Simulation summary

| compound | space group | case | functional | remark | result |
|---|---|---|---|---|---|
| the gas-phase dissociative ionization e⁻ + Rh(Me-amd)(cod) → Rh(cod) + Me-amd⁺ (rearranged) + 2 e⁻ | - | Me-amd: N,N'-dimethylacetamidinato, cod: 1,5-cyclooctadiene | B2GP-PLYP-D3(BJ)//ωB97X-D3(BJ) | not checked against measurements | thermodynamic energy threshold E_thr at 0 K 12.23 eV |
| gas-phase reaction WO2F2 + SiH4 → WO2HF + SiH3F | - | - | CCSD(T)//PBE0-D3(BJ) | not checked against measurements | heat of reaction at 298 K (ΔH, negative if exothermic) -0.1 kJ mol⁻¹ |
| alpha-quartz SiO2 | P3221 | C on O's site next to N on O's site, charge 0, spin 1/2, about C1 symmetry, nucleus: Si with 4 O at 1.61 Å, 4.4 Å from the atom with the most spin | PBEsol on HSE06 geometries | the isotropic part lacks core polarization | isotropic hyperfine constant a(²⁹Si) -9.54 MHz; anisotropic ²⁹Si hyperfine constant b (A∥ = a + 2b) -0.69 MHz |
| zinc blende AlAs | F-43m | vanadium incorporated on the Al sublattice, neutral defect with 2 unpaired electrons, concentration 1 × 10²⁰ cm⁻³ | HSE06 (partly with r²SCAN force constants) + T-matrix and Boltzmann transport | the same calculation in r2SCAN missed its lab check; leaves out scattering by the defect's spin or reorientation | k_L (T = 200 K) 80.3 W m-1 K-1; k_L (T = 400 K) 43.6 W m-1 K-1; k_L (T = 600 K) 29.8 W m-1 K-1 |
| amorphous indium gallium oxide (2:1 In:Ga) with one O replaced by N | - | original O-site coordination: 1 Ga + 2 In at 1.83, 2.03 and 2.11 Å, respectively | DFT-r2SCAN | a learned potential made the glass; not checked against measurements, and a related check on crystals missed; one site in one model | E(1+/1−) - E_VBM 1.16 eV |
| amorphous In-Zn oxide (In:Zn = 2:1) | - | O atom (bonded to 1 In and 2 Zn; 2.81 Å from the defect) at an O vacancy (charge +2; the missing O was bonded to 3 In and 1 Zn; nearest metals Zn at 1.9 Å, In at 2.3 Å, In at 2.6 Å, In at 2.7 Å and In at 3.2 Å) | DFT-r2SCAN | not checked against measurements; a learned potential made the glass; without the cell's charged background, about 0.2 eV higher per unit of positive charge; with the core hole its sign may differ | initial-state ΔBE(O 1s) vs. the O mean in the defect-free film -0.22 eV; ΔE_B(O 1s, initial state) with respect to the same site in the defect-free cell 0.34 eV |
| H-saturated Si(100)-2×1 (two H per dimer, one on each Si) | - | band of the wag of CH2 bonded to two C (one mode per cell) at the reacting site after the step Si-H* + Si(nPr)(OMe)3 → Si-Si(nPr)(OMe)2* + MeOH, supercell cross-section 1.2 nm² | r²SCAN+rVV10 | the product may have lower forms | assigned motion's contribution to the vibrational band 62 % |
| amorphous InGaZnO4 quenched at 270 K/ps | - | O atom (bonded to 1 Ga and 3 Zn; 3.58 Å from the defect) at interstitial H (charge +1; as a hydroxyl; nearest metals Zn at 2.6 Å, Ga at 2.7 Å, In at 2.7 Å, Zn at 2.7 Å and Zn at 2.8 Å) | DFT-r2SCAN | not checked against measurements; a learned potential made the glass; without the cell's charged background, about 0.2 eV higher per unit of positive charge; with the core hole its sign may differ | initial-state ΔBE(O 1s) vs. the O mean in the defect-free film 0.28 eV; ΔE_B(O 1s, initial state) with respect to the same site in the defect-free cell 0.17 eV |
| aqueous cleavage of the Si-O bond of Si(OH)2-O in the ring Si(OH)2O(SiH2O)4 (a cluster model of SiO2) by HF2⁻ | - | associative attack at 1 molar etchant, with 3 more water molecules included explicitly | PBE0-D3(BJ)/SMD//B3LYP-D4 | this method missed its lab check | free energy of the pre-reaction complex with respect to the isolated reactants at 25 °C 1.4 kJ mol⁻¹; Gibbs free energy of the first transition state (Si-F bond formation) relative to the separated reactants at 25 °C 40.5 kJ mol⁻¹; relative free energy ΔG of the adduct IM1 at 25 °C (separated reactants taken as zero) 22.7 kJ mol⁻¹; Gibbs free energy of TS2 (2 H transfers) relative to the separated reactants at 25 °C 52.3 kJ mol⁻¹; ΔG(IM2) relative to isolated reactants (adduct, T = 25 °C) 39.5 kJ mol⁻¹; free energy of the third transition state (Si-O bond breaking) with respect to the isolated reactants at 25 °C 47.0 kJ mol⁻¹ |
| AlCu3 | Pmmn | 0.2 at.% Cu excess, a < b | r²SCAN + dilute-defect thermodynamics | this method missed its lab check on diffusion in compounds; a lower path may exist | total effective activation energy Q_a for diffusion parallel to the a axis by the Al antisite/vacancy defect pair at 300 °C, sum of formation and migration terms 2.65 eV; Q_eff for a-axis diffusion via divacancies at 300 °C, E_f + E_m 3.17 eV |
| bare W(110) | - | tetrakis(dimethylamido)hafnium adsorbed on a full inhibitor layer of chlorotrimethylsilane (bound by SiMe3Cl → SiC3H9* + Cl*; 2.0 per nm²), 1.48 nm² cell | r²SCAN+rVV10 | not checked against measurements; the inhibitors move aside, over an unknown barrier | adsorption energy for molecular (undissociated) adsorption, negative if favourable -0.95 eV |
| SiMe3(NMe2) adsorbed on hydroxylated bixbyite Y2O3(111), with 3.1 bridging OH per nm² | - | coverage 0.52 per nm², intact | r²SCAN+rVV10 | - | deformation energy of the substrate 0.07 eV; adsorbate strain energy (distortion/interaction analysis) 0.13 eV; ΔE_int of the deformed adsorbate and slab -1.15 eV; nonlocal vdW term of the adsorption energy -0.47 eV |
| conversion of the ring substituent C(CH2)(CH3) to C(CH)(CH3) in adsorbed cyclo[C(C(CH2)(CH3))CHCHC(CH3)CHCH] by O*, with formation of OH*, on Ru(10-11) | - | - | rev-vdW-DF2 | this method missed its lab check | transition-state energy relative to the separately adsorbed reactants 1.36 eV |
| wurtzite AlN | - | Si incorporated on the N sublattice (Si(N)) | DD-RSH-CAM | - | nearest-neighbour distance d_NN of Si (neighbour: N), charge +5 1.77 Å; off-center distance of the Si dopant, charge state +5 1.54 Å; nearest-neighbour distance d_NN of Si (neighbour: N), charge +2 1.89 Å; off-center distance of the Si dopant, charge state +2 0.57 Å; nearest-neighbour distance d_NN of Si (neighbour: Al), charge +1 2.26 Å; off-center distance of the Si dopant, charge state +1 0.16 Å |
| amorphous In-Ga-Zn-O (In:Ga:Zn = 5:1:3) | - | O atom (bonded to 2 In and 1 Ga; 3.15 Å from the defect) at an O vacancy holding two H (charge +2; as one H on metal and a hydroxyl; the missing O was bonded to 3 In and 1 Zn; nearest metals In at 2.1 Å, In at 2.1 Å, In at 2.6 Å, Zn at 2.7 Å and In at 3.6 Å) | DFT-r2SCAN | such values missed their lab check; a learned potential made the glass; includes a lasting rearrangement of the glass | ¹⁷O quadrupole coupling C_Q (eQV_zz/h) 5.12 MHz; η (EFG) 0.61 |
| gaseous GaF(OH)2 | - | name: fluorodihydroxogallium | B2GP-PLYP-D3(BJ)//ωB97X-D3(BJ) | not checked against measurements | vertical ionization energy 12.15 eV; adiabatic ionisation potential (AIP) 11.37 eV; vertical electron affinity 0.10 eV; adiabatic electron affinity 0.90 eV; vertical electron detachment energy of the anion 2.32 eV |
| gas-phase dissociative electron attachment e⁻ + SnH(OMe) → Sn(OMe)⁻ + H | - | - | ωB97M-V//ωB97X-D3(BJ) | not checked against measurements | thermodynamic energy threshold E_thr at 0 K 1.79 eV |
| organosilicate glass (SiCOH) with CH3/Si = 1/3 (Si30C10O55H30 model) | - | one HCl molecule, at the saddle point of the hop through one cell's limiting aperture, centered 1.02 Å from the closest atom of the undeformed glass, nearest contact H–O 1.89 Å | r²SCAN+rVV10 | the glass is a bond-switching model | ω_harm of the guest (highest mode, fixed host) 2690 1/cm; 2nd highest harmonic eigenfrequency of the guest with the glass immobilised 570 1/cm; guest harm. vib. freq. (3rd highest, glass fixed) 380 1/cm; 4th highest harmonic frequency from the guest-only partial Hessian 160 1/cm; 5th highest harmonic frequency from the guest-only partial Hessian 130 1/cm |
| the reaction Cu(hfac)2* → Cu(CF3C(O)CC(CF3)O)(hfac)* + H* on Cu(111) | - | hfac: hexafluoroacetylacetonate | harmonic transition-state theory on optB88-vdW//rev-vdW-DF2 | the same calculation in rev-vdW-DF2 missed its lab check on barriers; the barrier may be too low, as DFT didn't follow the whole path | log₁₀ of the forward rate constant k_f (s⁻¹) at 200 °C 0.6; log₁₀ of the forward rate constant k_f (s⁻¹) at 300 °C 2.7; log₁₀ of the forward rate constant k_f (s⁻¹) at 400 °C 4.2; log10 of the reverse rate constant in s⁻¹ at 300 °C, per site at unit coverages 6.2; log10 of the reactive sticking coefficient at 300 °C 0.0 |
| bare Ge(100), with buckled dimers (p(2×2)) | - | C atom (bonded to H, O and 2 C) of intact adsorbed iPrOH, coverage 0.78 per nm² | r²SCAN on r²SCAN+rVV10 geometries | - | ground-state Bader charge of C 0.39 e |
| the reaction H2* + F* → HF* + H* on Si-terminated PtSi(011) (axes b < a < c) | - | - | harmonic transition-state theory on rev-vdW-DF2 | this method missed its lab check on barriers | log10 k_fwd (s⁻¹ per site, unit coverages) at 200 °C -7.3; log10 k_fwd (s⁻¹ per site, unit coverages) at 300 °C -4.4; log10 k_fwd (s⁻¹ per site, unit coverages) at 400 °C -2.3; log10 of the reverse rate constant in s⁻¹ at 300 °C, per site at unit coverages 6.3 |
| Te adatom on a freestanding 2H-WTe2 monolayer | - | - | DFT-HSE06 | not checked against measurements | binding energy of the free neutral atom to the sheet (positive if bound) 1.04 eV |
| the reaction CH3CCH* + O* → CH2CCH* + OH* on Mo(110) | - | - | RPBE//rev-vdW-DF2 | not checked against measurements | reaction energy relative to isolated adsorbed species, without coadsorbate interactions 1.32 eV |
| dissociative electron attachment to gas-phase HfF4(py) yielding HfF4⁻ and pyridine | - | py: pyridine | ωB97M-V//ωB97X-D3(BJ) | not checked against measurements | thermodynamic energy threshold E_thr at 0 K 0.75 eV |